Relaxed structures from a DFT study of interstitial O at the threading screw (c-type) dislocation in GaN (P63mc)

They can include metastable forms and reference structures, such as a clean host or a free molecule. Learned potentials proposed many of the starting structures, and made any amorphous part.

The host after the guest has left (336 Ga and 336 N atoms), relaxed in r2SCAN:
672
Lattice="17.5781 -19.2567 2.5678 20.6375 19.2567 -2.5087 0 0 10.3674" pbc="T T T"
N 15.409 13.245 -1.37
N 16.978 10.514 -1.326
N 23.31 10.568 -1.306
N 24.891 13.335 -1.293
N 20.139 10.552 -1.237
N 18.545 13.311 -1.174
N 21.717 13.327 -1.156
N 23.288 16.095 -0.987
Ga 13.753 8.676 -0.902
Ga 26.521 8.738 -0.902
N 20.112 16.084 -0.936
Ga 15.36 11.413 -0.778
Ga 24.926 5.998 -0.692
Ga 16.949 8.687 -0.672
Ga 23.33 8.733 -0.672
Ga 24.923 11.482 -0.736
Ga 15.348 5.939 -0.65
Ga 20.138 8.716 -0.594
Ga 18.537 11.457 -0.607
Ga 21.729 11.473 -0.594
Ga 16.935 14.203 -0.551
Ga 18.547 5.958 -0.504
Ga 21.739 5.978 -0.514
Ga 23.317 14.224 -0.507
Ga 20.124 14.214 -0.449
Ga 16.957 3.21 -0.321
Ga 20.15 3.225 -0.275
Ga 23.338 3.244 -0.347
N 4.251 3.238 -0.247
Ga 18.513 16.957 -0.226
Ga 21.7 16.966 -0.218
Ga 12.199 0.46 0.024
Ga 15.387 0.466 -0.003
Ga 18.571 0.471 0.01
Ga 21.747 0.487 0.016
N 32.838 3.248 -0.01
N 7.497 3.224 0.064
N 9.264 0.386 0.237
Ga 2.634 2.288 0.235
Ga 17.009 -2.282 0.328
Ga 23.386 -2.267 0.402
Ga 5.828 2.282 0.358
Ga 34.467 2.287 0.381
N 31.238 5.998 0.446
N 28.172 -3.352 0.498
Ga 13.826 -2.281 0.484
N 9.053 5.939 0.511
Ga 26.597 -2.249 0.634
Ga 31.261 2.298 0.648
N 29.624 3.267 0.573
N 10.62 8.688 0.709
N 29.655 8.747 0.717
N 29.787 -6.005 0.841
Ga 24.975 -5.035 0.792
N 8.946 -3.14 0.774
N 10.742 3.206 0.814
Ga 32.876 5.048 0.826
N 7.426 -5.917 0.914
Ga 12.242 -5.018 0.906
Ga 10.633 -2.242 0.938
Ga 9.051 2.38 0.878
Ga 7.393 5.023 0.88
N 28.061 5.987 0.892
N 12.223 5.934 0.981
Ga 10.649 -7.761 1.133
Ga 26.547 -7.837 1.097
N 13.793 8.686 1.053
N 26.481 8.745 1.053
Ga 28.099 -5.131 1.217
N 31.441 -3.313 1.182
N 29.781 -0.863 1.178
Ga 8.984 7.764 1.161
N 15.387 11.433 1.176
N 24.894 11.504 1.219
N 5.81 -3.16 1.315
N 26.477 3.223 1.324
Ga 29.713 5.039 1.27
N 15.374 5.914 1.307
N 24.899 5.974 1.263
N 16.965 8.683 1.282
N 23.309 8.731 1.282
N 18.547 11.467 1.347
Ga 9.06 -4.98 1.359
N 13.802 3.132 1.443
Ga 10.584 5.014 1.399
N 21.731 5.951 1.44
N 20.137 8.709 1.36
N 21.719 11.486 1.36
N 16.962 14.228 1.404
N 23.3 14.257 1.448
Ga 7.475 -7.763 1.489
Ga 29.738 -7.837 1.468
N 34.514 -3.175 1.547
N 18.554 5.932 1.451
Ga 12.165 7.774 1.549
Ga 28.114 7.814 1.521
N 20.127 14.24 1.505
Ga 29.688 -2.665 1.563
N 16.973 3.164 1.636
N 23.325 3.184 1.608
Ga 31.364 -5.139 1.727
N 7.163 -0.369 1.665
Ga 28.077 2.105 1.698
N 20.152 3.181 1.681
Ga 13.756 10.523 1.667
Ga 26.52 10.574 1.706
N 18.527 16.997 1.729
N 21.701 17.004 1.737
Ga 5.872 -5.027 1.782
N 4.166 -0.39 1.809
Ga 26.538 5.074 1.793
Ga 24.93 7.822 1.836
Ga 7.393 -2.252 1.889
N 1.034 -0.409 1.859
N 32.965 -0.38 1.881
N 36.103 -0.413 1.929
Ga 13.754 5.021 1.876
Ga 15.35 7.775 1.85
Ga 16.951 10.522 1.907
Ga 23.33 10.567 1.925
Ga 15.363 13.251 1.871
Ga 24.923 13.323 1.935
N 12.251 0.288 1.979
N 15.413 0.394 1.952
N 18.582 0.42 1.966
N 21.749 0.432 1.974
N 24.93 0.407 1.955
Ga 18.547 7.789 2.004
Ga 21.74 7.809 1.999
Ga 20.137 10.55 1.994
N 29.904 0.014 2.124
Ga 12.229 2.216 2.058
Ga 16.953 5.039 2.103
Ga 23.345 5.067 2.072
Ga 18.533 13.292 2.055
Ga 21.726 13.307 2.074
Ga 4.245 -2.279 2.19
Ga 32.89 -2.298 2.18
N 2.624 2.352 2.192
Ga 20.149 5.054 2.164
Ga 23.313 16.06 2.24
N 15.412 -16.014 2.305
N 18.617 -16.019 2.253
N 17.017 -2.335 2.283
N 20.206 -2.325 2.271
Ga 8.805 0.34 2.313
Ga 15.382 2.286 2.322
Ga 24.949 2.339 2.255
N 5.807 2.379 2.307
N 34.466 2.356 2.346
Ga 20.113 16.046 2.291
N 13.837 -2.359 2.436
N 23.403 -2.323 2.366
Ga 18.564 2.302 2.402
Ga 21.749 2.32 2.4
N 17.01 -13.28 2.501
N 20.216 -13.284 2.513
N 18.615 -5.069 2.491
N 21.812 -5.067 2.546
N 13.805 -13.268 2.643
N 18.613 -10.544 2.608
N 17.015 -7.806 2.631
N 20.215 -7.807 2.623
N 15.42 -5.076 2.586
N 26.63 -2.348 2.614
Ga 2.606 0.463 2.594
Ga 5.717 0.472 2.588
N 31.301 2.539 2.638
N 23.427 -13.296 2.698
N 21.817 -10.551 2.69
N 15.411 -10.539 2.68
Ga 17 -0.452 2.705
Ga 20.163 -0.444 2.711
Ga 23.298 -0.43 2.747
Ga 34.543 0.451 2.699
Ga 37.675 0.458 2.675
Ga 17.02 -16.967 2.804
N 13.815 -7.806 2.791
N 23.413 -7.812 2.766
N 25.007 -5.077 2.751
Ga 13.844 -0.459 2.756
Ga 31.606 0.686 2.755
N 8.966 2.268 2.834
N 7.422 5.055 2.833
N 32.873 5.145 2.783
N 25.016 -10.565 2.927
N 12.205 -10.52 2.898
N 12.232 -5.086 2.858
N 10.678 -2.42 2.898
Ga 18.612 -3.201 2.985
Ga 21.789 -3.198 3.03
Ga 26.212 -0.568 2.952
Ga 4.204 3.21 2.981
Ga 15.422 -14.214 3.121
Ga 18.609 -14.218 3.061
N 10.608 -7.761 3.09
N 26.599 -7.82 3.054
Ga 15.442 -3.208 3.07
Ga 10.717 -0.535 3.109
N 9.031 7.757 3.119
Ga 21.793 -14.225 3.152
Ga 17.018 -11.465 3.236
Ga 20.201 -11.468 3.244
Ga 17.027 -5.958 3.207
Ga 20.205 -5.955 3.191
N 28.184 -5.076 3.182
Ga 24.966 -3.219 3.208
Ga 32.93 3.287 3.227
N 29.629 5.043 3.232
Ga 15.432 -8.711 3.34
Ga 18.613 -8.711 3.26
Ga 21.793 -8.715 3.331
Ga 23.38 -5.961 3.325
N 9.006 -4.985 3.32
Ga 7.378 3.174 3.277
Ga 13.831 -11.453 3.378
Ga 23.381 -11.478 3.411
N 29.782 -7.817 3.424
N 7.429 -7.745 3.446
Ga 13.852 -5.968 3.383
Ga 12.3 -3.238 3.365
N 10.628 4.964 3.361
N 29.875 -2.502 3.489
N 12.205 7.744 3.507
N 28.065 7.805 3.479
Ga 12.239 -8.693 3.563
Ga 24.969 -8.73 3.554
Ga 26.547 -5.981 3.639
N 13.789 10.521 3.621
Ga 10.652 -11.45 3.662
Ga 10.652 -5.927 3.722
N 31.402 -5.095 3.68
N 5.838 -4.975 3.74
N 27.954 2.154 3.671
N 26.468 5.036 3.748
Ga 8.979 5.915 3.735
Ga 31.285 5.956 3.671
N 26.483 10.572 3.662
Ga 28.17 -3.253 3.8
N 7.424 -2.17 3.848
Ga 29.629 3.184 3.755
N 13.799 4.981 3.833
N 15.379 7.759 3.805
N 24.895 7.805 3.791
N 15.367 13.305 3.822
Ga 9.061 -8.685 3.889
Ga 28.148 -8.734 3.888
Ga 10.572 8.685 3.937
Ga 29.699 8.728 3.943
N 16.962 10.535 3.86
N 20.133 10.556 3.948
N 23.308 10.567 3.879
N 24.889 13.334 3.891
Ga 9.075 -3.162 3.98
Ga 29.764 -0.666 4.012
N 12.244 2.174 4.003
Ga 10.565 3.13 4.006
N 23.309 5.039 4.027
N 18.554 7.779 3.956
N 21.725 7.797 3.952
N 18.533 13.32 4.011
N 21.712 13.329 4.029
Ga 29.741 -5.99 4.064
Ga 7.473 -5.924 4.141
N 32.944 -2.263 4.135
N 4.247 -2.231 4.146
N 16.971 5.01 4.057
N 20.143 5.028 4.117
Ga 28.112 5.974 4.125
N 24.869 2.265 4.211
Ga 12.155 5.922 4.208
N 20.101 16.089 4.248
N 23.283 16.097 4.197
N 15.386 2.246 4.276
Ga 13.751 8.689 4.28
Ga 26.521 8.733 4.281
Ga 31.347 -3.296 4.446
N 18.562 2.265 4.356
N 21.731 2.276 4.353
Ga 15.342 11.451 4.402
Ga 24.922 11.48 4.447
Ga 5.89 -3.173 4.54
N 2.641 0.502 4.547
N 5.846 0.534 4.52
Ga 26.528 3.226 4.491
Ga 15.347 5.945 4.533
Ga 24.931 5.985 4.491
Ga 16.942 8.701 4.51
Ga 23.331 8.73 4.512
N 37.67 0.495 4.629
Ga 20.136 8.72 4.59
Ga 18.531 11.464 4.577
Ga 21.727 11.474 4.59
Ga 16.922 14.219 4.633
N 13.778 -0.507 4.712
N 16.978 -0.49 4.66
N 20.155 -0.482 4.664
N 23.307 -0.477 4.7
N 31.321 0.462 4.657
N 34.492 0.489 4.655
Ga 13.745 3.195 4.666
Ga 18.544 5.963 4.68
Ga 21.738 5.98 4.669
Ga 20.118 14.218 4.734
Ga 23.314 14.225 4.677
N 17.017 -16.912 4.762
Ga 34.498 -3.221 4.765
N 26.352 -0.503 4.819
Ga 23.334 3.248 4.832
N 18.601 -3.225 4.94
Ga 7.504 -0.405 4.904
Ga 28.016 0.452 4.881
N 4.249 3.238 4.937
Ga 16.955 3.212 4.863
Ga 20.146 3.228 4.91
N 18.609 -14.17 5.015
N 15.394 -3.228 5.026
N 21.803 -3.225 4.985
Ga 4.254 -0.449 5.043
Ga 18.501 16.964 4.959
Ga 21.693 16.967 4.966
N 15.414 -14.165 5.077
N 21.803 -14.168 5.105
N 20.213 -5.964 5.145
Ga 1.052 -0.459 5.09
Ga 32.885 -0.489 5.12
N 10.465 -0.406 5.09
N 17.011 -11.433 5.19
N 20.21 -11.437 5.197
N 18.612 -8.699 5.213
N 17.008 -5.96 5.161
N 25.005 -3.236 5.166
Ga 36.082 -0.469 5.163
Ga 12.197 0.461 5.208
Ga 15.384 0.467 5.181
Ga 18.564 0.473 5.196
Ga 21.725 0.49 5.212
Ga 24.84 0.549 5.24
N 7.496 3.224 5.248
N 32.834 3.249 5.18
N 13.814 -11.411 5.332
N 15.409 -8.689 5.293
N 21.814 -8.708 5.285
N 13.797 -5.954 5.339
N 23.415 -5.972 5.281
N 12.167 -3.201 5.328
N 23.41 -11.455 5.365
N 9.262 0.386 5.421
Ga 2.632 2.288 5.42
Ga 15.434 -16.044 5.532
Ga 18.608 -16.046 5.482
N 12.199 -8.688 5.519
N 25.012 -8.729 5.509
Ga 17.006 -2.282 5.513
Ga 20.191 -2.278 5.5
Ga 5.827 2.282 5.541
N 10.606 -11.445 5.62
N 26.611 -5.972 5.593
Ga 23.374 -2.267 5.586
Ga 34.462 2.276 5.57
N 31.231 5.977 5.629
Ga 17.019 -13.293 5.731
Ga 20.197 -13.295 5.743
N 10.588 -5.926 5.681
Ga 18.611 -5.033 5.721
N 28.234 -3.176 5.739
Ga 13.824 -2.281 5.668
N 29.548 3.218 5.723
N 9.053 5.939 5.694
Ga 18.61 -10.541 5.839
N 9.017 -8.687 5.846
N 28.196 -8.74 5.844
Ga 15.426 -5.034 5.816
Ga 21.795 -5.033 5.776
Ga 31.251 2.289 5.783
Ga 13.851 -13.263 5.873
Ga 23.377 -13.309 5.924
Ga 15.431 -10.53 5.911
Ga 21.793 -10.548 5.92
Ga 17.021 -7.784 5.863
Ga 20.204 -7.788 5.854
Ga 26.538 -2.28 5.874
N 10.619 8.69 5.892
N 29.653 8.742 5.9
Ga 13.832 -7.783 6.022
Ga 23.387 -7.797 5.997
N 29.784 -5.967 6.017
Ga 24.97 -5.036 5.993
N 8.945 -3.141 5.959
N 10.741 3.206 5.997
Ga 32.877 5.043 6.024
Ga 12.237 -10.533 6.125
N 7.425 -5.918 6.098
Ga 12.241 -5.018 6.09
Ga 10.632 -2.242 6.122
Ga 9.051 2.379 6.061
Ga 7.392 5.023 6.063
N 28.058 5.979 6.078
Ga 24.977 -10.567 6.155
N 12.223 5.935 6.164
N 13.793 8.687 6.236
N 26.481 8.74 6.236
Ga 10.647 -7.763 6.317
Ga 26.564 -7.803 6.282
Ga 8.984 7.766 6.344
Ga 28.148 -5.018 6.402
N 31.329 -3.148 6.395
N 26.479 3.185 6.45
Ga 29.707 5.025 6.441
N 24.898 5.965 6.445
N 15.386 11.438 6.355
N 24.894 11.502 6.402
Ga 9.059 -4.98 6.543
N 5.807 -3.16 6.499
N 15.374 5.914 6.49
N 16.964 8.684 6.464
N 20.137 8.709 6.544
N 23.31 8.727 6.465
N 18.547 11.469 6.531
N 21.72 11.485 6.543
N 13.803 3.132 6.627
Ga 10.583 5.014 6.582
N 18.554 5.931 6.634
N 21.731 5.95 6.624
N 16.963 14.237 6.588
N 23.302 14.256 6.631
Ga 7.474 -7.765 6.673
Ga 29.736 -7.804 6.652
N 34.492 -3.158 6.726
Ga 12.165 7.774 6.732
Ga 28.113 7.81 6.706
N 20.129 14.24 6.687
Ga 29.721 -2.134 6.826
N 7.16 -0.37 6.848
N 16.976 3.163 6.82
N 23.339 3.184 6.793
Ga 13.758 10.523 6.848
Ga 31.311 -5.033 6.896
N 28.221 0.378 6.873
Ga 28.128 2.331 6.935
N 20.158 3.178 6.866
Ga 26.52 10.571 6.89
N 18.538 16.999 6.913
N 21.706 17.004 6.92
Ga 5.87 -5.028 6.966
N 1.016 -0.407 7.044
N 4.16 -0.39 6.993
Ga 26.531 5.059 6.956
Ga 15.35 7.775 7.033
Ga 24.931 7.817 7.019
Ga 15.365 13.253 7.044
Ga 7.391 -2.252 7.073
N 32.84 -0.356 7.082
N 36.053 -0.405 7.119
N 15.415 0.394 7.137
Ga 13.754 5.021 7.059
Ga 16.951 10.523 7.088
Ga 23.331 10.564 7.107
Ga 24.924 13.322 7.118
N 12.251 0.288 7.162
N 18.59 0.418 7.151
N 21.775 0.425 7.167
N 24.97 0.424 7.182
Ga 12.231 2.216 7.242
Ga 18.547 7.789 7.186
Ga 21.74 7.808 7.183
Ga 20.137 10.55 7.177
Ga 18.534 13.293 7.239
N 29.483 -0.237 7.278
Ga 16.954 5.038 7.287
Ga 20.15 5.052 7.348
Ga 23.343 5.065 7.259
Ga 21.727 13.306 7.257
N 18.613 -16.019 7.437
Ga 4.242 -2.279 7.374
Ga 32.881 -2.27 7.373
N 2.617 2.351 7.375
Ga 23.316 16.059 7.424
N 15.404 -16.019 7.489
N 17.018 -2.335 7.467
N 20.21 -2.325 7.456
N 23.413 -2.322 7.544
Ga 8.803 0.339 7.496
Ga 15.384 2.286 7.506
Ga 24.958 2.336 7.466
N 5.803 2.377 7.49
N 34.441 2.356 7.527
Ga 20.12 16.046 7.475
N 13.837 -2.36 7.619
Ga 18.568 2.301 7.586
Ga 21.759 2.314 7.581
N 17.007 -13.282 7.685
N 20.215 -13.284 7.697
N 18.616 -5.068 7.675
N 21.813 -5.063 7.73
N 13.801 -13.271 7.83
N 18.613 -10.545 7.792
N 17.015 -7.806 7.815
N 20.215 -7.806 7.807
N 15.42 -5.076 7.769
N 26.634 -2.333 7.829
Ga 2.596 0.462 7.777
Ga 5.713 0.471 7.771
N 31.214 2.478 7.756
N 23.426 -13.296 7.881
N 15.41 -10.54 7.864
N 21.817 -10.549 7.874
N 25.009 -5.052 7.948
Ga 13.846 -0.459 7.94
Ga 17.006 -0.453 7.889
Ga 20.181 -0.444 7.895
Ga 23.368 -0.431 7.932
Ga 26.61 -0.407 7.941
Ga 34.462 0.458 7.881
Ga 37.647 0.458 7.857
Ga 31.282 0.585 7.856
Ga 17.016 -16.968 7.989
N 13.814 -7.809 7.975
N 23.414 -7.806 7.951
N 12.231 -5.087 8.042
N 8.964 2.265 8.017
N 7.42 5.051 8.016
N 32.852 5.101 7.975
N 25.016 -10.563 8.11
N 12.201 -10.527 8.081
N 10.678 -2.421 8.081
Ga 18.608 -14.219 8.245
N 26.601 -7.814 8.235
Ga 18.615 -3.2 8.169
Ga 21.801 -3.191 8.211
Ga 4.2 3.208 8.164
Ga 15.42 -14.217 8.306
Ga 21.792 -14.225 8.335
N 10.607 -7.763 8.274
Ga 15.443 -3.208 8.254
Ga 10.717 -0.536 8.292
N 9.027 7.75 8.302
Ga 17.017 -11.466 8.42
Ga 20.201 -11.467 8.428
Ga 18.614 -8.711 8.444
Ga 17.027 -5.957 8.391
Ga 20.207 -5.953 8.374
N 28.205 -5.076 8.35
Ga 24.995 -3.169 8.407
Ga 32.862 3.215 8.396
N 29.637 5.076 8.399
Ga 15.431 -8.712 8.524
Ga 21.795 -8.712 8.515
Ga 23.387 -5.95 8.509
N 9.007 -4.987 8.503
Ga 12.301 -3.238 8.548
Ga 7.376 3.171 8.46
N 10.628 4.961 8.544
Ga 13.83 -11.455 8.564
Ga 23.382 -11.477 8.594
N 29.784 -7.813 8.608
N 7.429 -7.747 8.63
Ga 13.852 -5.969 8.566
Ga 12.237 -8.697 8.746
Ga 24.971 -8.726 8.733
N 12.205 7.736 8.69
N 28.066 7.816 8.662
Ga 10.648 -11.458 8.844
Ga 26.557 -5.97 8.804
N 31.401 -5.083 8.844
N 29.904 -2.373 8.812
N 13.796 10.502 8.804
N 26.484 10.575 8.845
Ga 10.652 -5.929 8.905
N 5.839 -4.976 8.924
Ga 28.2 -3.249 8.922
N 27.963 2.335 8.856
N 26.458 5.062 8.915
Ga 8.977 5.91 8.918
Ga 31.289 5.969 8.856
N 7.425 -2.17 9.031
Ga 29.649 3.255 9.011
N 13.8 4.978 9.017
N 15.382 7.751 8.989
N 24.893 7.813 8.973
Ga 9.06 -8.688 9.073
Ga 28.148 -8.731 9.07
N 18.56 7.771 9.139
N 21.727 7.795 9.136
Ga 10.57 8.673 9.12
Ga 29.702 8.732 9.128
Ga 29.748 -5.986 9.248
Ga 9.076 -3.163 9.163
N 12.245 2.172 9.187
Ga 10.565 3.127 9.189
N 16.973 5.006 9.241
N 23.311 5.038 9.213
Ga 7.474 -5.926 9.325
N 4.249 -2.232 9.329
N 32.971 -2.238 9.326
N 20.146 5.024 9.301
Ga 28.11 5.988 9.304
N 24.894 2.282 9.419
Ga 12.155 5.917 9.392
N 15.388 2.244 9.46
N 18.566 2.264 9.54
N 21.737 2.275 9.535
Ga 31.392 -3.302 9.616
Ga 5.891 -3.174 9.723
Ga 29.854 -0.627 9.665
N 2.646 0.502 9.729
N 5.849 0.533 9.703
Ga 26.52 3.293 9.734
N 16.982 -0.49 9.843
N 20.167 -0.482 9.848
N 34.517 0.505 9.83
N 37.68 0.498 9.809
N 31.394 0.571 9.798
N 17.004 -16.912 9.945
N 13.78 -0.508 9.896
N 23.335 -0.48 9.886
N 26.498 -0.471 9.916
Ga 13.746 3.193 9.85
Ga 34.511 -3.214 9.958
N 18.604 -3.224 10.124
Ga 7.506 -0.404 10.087
Ga 27.971 0.754 10.148
N 18.605 -14.173 10.199
N 15.396 -3.228 10.21
N 21.811 -3.222 10.169
Ga 4.257 -0.45 10.226
N 15.407 -14.171 10.26
N 21.799 -14.171 10.288
N 17.008 -5.962 10.345
N 20.213 -5.963 10.328
Ga 1.058 -0.459 10.271
Ga 32.908 -0.451 10.283
Ga 36.093 -0.464 10.338
N 10.466 -0.406 10.273
Ga 24.921 0.498 10.339
N 17.008 -11.436 10.373
N 20.208 -11.439 10.38
N 18.611 -8.7 10.397
N 25.025 -3.216 10.367
N 23.405 -11.462 10.547
N 13.808 -11.426 10.518
N 15.407 -8.695 10.477
N 21.812 -8.709 10.469
N 13.798 -5.954 10.522
N 23.414 -5.971 10.465
N 12.168 -3.201 10.511
Ga 15.414 -16.051 10.716
Ga 18.6 -16.048 10.665
N 12.201 -8.686 10.702
N 25 -8.747 10.689
Ga 20.197 -2.277 10.681
N 10.611 -11.437 10.8
N 26.581 -6.028 10.761
Ga 17.013 -13.297 10.914
Ga 20.193 -13.297 10.926
N 10.59 -5.925 10.865
Ga 18.611 -5.033 10.904
Ga 18.608 -10.543 11.022
N 28.191 -8.756 11.027
N 9.018 -8.684 11.029
Ga 17.02 -7.787 11.046
Ga 20.203 -7.789 11.037
Ga 15.427 -5.034 11
Ga 21.795 -5.032 10.957
Ga 13.835 -13.287 11.056
Ga 23.373 -13.314 11.108
Ga 15.426 -10.538 11.094
Ga 21.791 -10.549 11.103
Ga 13.833 -7.783 11.205
Ga 23.385 -7.798 11.178
Ga 24.97 -10.579 11.338
Ga 12.239 -10.531 11.309
